First-principles data

According to HSE, ordered Ca2SiSe0.5S3.5 (Pm, no. 6) has a calculated band gap of 3.9 eV.
According to HSE, SnCd3S3Te (R3m, no. 160) has a calculated band gap of 2.0 eV.
At the BEEF-vdW level, W2S (P4/nmm, no. 129) shows a calculated band gap of 0.0 eV.
At the HSE level, Zn3SeTe2 (P63mc, no. 186) shows a calculated band gap of 1.6 eV.
At the HSE level, NbGaF6 (P312) (+0.8% biaxial strain in the (0001) plane) shows a calculated band gap of 4.2 eV.
At the PBE0 level, ScSbO3 (R3m, no. 160) (with the lattice vectors of InSbO3) shows a calculated band gap of 5.4 eV.
At the HSE level, ScInS2 (R3m) (-1.2% biaxial strain in the (0001) plane) shows a calculated band gap of 0.8 eV.
At the GGA-PBEsol level, Cd2Ca3Se4Te (Cm, no. 8) shows a calculated band gap of 1.3 eV.